First-principles data

r2SCAN meta-GGA predicts that CaScSb (space group P4/nmm) (remark: doubtful) has a room-temperature resistivity of 87.5 μΩ cm. DFT (PBEsol) gives HfNbBN (space group R3m) a room-temperature resistivity of 26.7 μΩ cm. DFT (PBEsol) predicts that Be5Ti (space group P6/mmm) (on the lattice of Be5Hf) has a room-temperature resistivity of 30.0 μΩ cm. DFT (PBEsol) gives Cu3Si (space group Pm-3m) a room-temperature resistivity of 5.2 μΩ cm. Experimentally, Cu3Si (phase not stated) has a resistivity of 53 μΩ cm (film, 293 K). r2SCAN meta-GGA predicts that Mo4ZnSiC2 (space group P-6m2) (on the lattice of Mo4ZnGaC2) has a room-temperature resistivity of 50.4 μΩ cm. DFT (PBEsol) predicts that LaScS2 (space group R3m) has a room-temperature resistivity of 24.5 μΩ cm. r2SCAN meta-GGA gives TiAl2 (space group P2_1/m) a room-temperature resistivity of 33.8 μΩ cm. r2SCAN meta-GGA gives LaZrN2 (space group R-3m) (on the lattice of YZrN2) a room-temperature resistivity of 13.7 μΩ cm. r2SCAN meta-GGA gives ScRh2Ni (space group P4/mmm) a room-temperature resistivity of 16.1 μΩ cm. DFT (PBEsol) predicts that NiSi2 (space group Fm-3m) has a room-temperature resistivity of 10.9 μΩ cm. When it is measured, the resistivity is 50 μΩ cm (approximate value, silicide formed at 750 C). DFT (PBEsol) gives Sr3CaAu (space group Pm-3m) a room-temperature resistivity of 18.0 μΩ cm. DFT (PBEsol) gives TaTi3 (space group I4/mmm) (remark: doubtful) a room-temperature resistivity of 66.9 μΩ cm. DFT (PBEsol) gives MgNiCu (space group Imma) a room-temperature resistivity of 7.5 μΩ cm. r2SCAN meta-GGA gives ZrNbSi2As2 (space group P4mm) a room-temperature resistivity of 24.3 μΩ cm. r2SCAN meta-GGA gives Sr2Pt2Al (space group Immm) a room-temperature resistivity of 18.8 μΩ cm. DFT (PBEsol) gives BaPdZn2 (space group R3m) a room-temperature resistivity of 29.5 μΩ cm. DFT (PBEsol) gives ZrRhCuSi2 (space group I-4m2) a room-temperature resistivity of 30.2 μΩ cm. r2SCAN meta-GGA predicts that RuRh4Al5 (space group P4/mmm) (on the lattice of RuCo4Al5) has a room-temperature resistivity of 3.7 μΩ cm. DFT (PBEsol) predicts that Cu3Ge (space group I4/mmm) has a room-temperature resistivity of 7.3 μΩ cm. DFT (PBEsol) predicts that Mo3Rh2Pt (space group P4/mmm) has a room-temperature resistivity of 11.2 μΩ cm. r2SCAN meta-GGA predicts that ZrAu5Sb (space group P4/mmm) has a room-temperature resistivity of 34.5 μΩ cm. DFT (PBEsol) gives La2CdSi (space group Fm-3m) a room-temperature resistivity of 55.6 μΩ cm. r2SCAN meta-GGA gives HfZrAg2Cu2Al2 (space group P-4m2) (lattice parameters set to HfZrPd2Cu2Al2 values) a room-temperature resistivity of 21.0 μΩ cm. r2SCAN meta-GGA gives Sc2ZrGa (space group P4/mmm) a room-temperature resistivity of 46.0 μΩ cm.